First-principles data

Within r2SCAN, Ni4RhAl5 (P4/mmm) is found to have a DOS at the Fermi level of 0.37 per eV per atom.